Simulation summary

With DFT-r2SCAN, we obtain for the (0001) surface plane of Pb<sub>6</sub>Zr<sub>15</sub>N<sub>10</sub> [P-3m1] (remark: on (0001), next to Pb) a dissociation barrier of adsorbed H<sub>2</sub>O (r2SCAN) of 2.14 eV, a r²SCAN barrier height E<sub>b</sub> for dissociative chemisorption of gaseous H<sub>2</sub>O of 2.04 eV, a r²SCAN co-adsorption energy of adjacent H<sub>2</sub>O fragments of 1.80 eV and a TS energy for H<sub>2</sub>O bond scission calculated with the r2SCAN meta-GGA of 2.04 eV.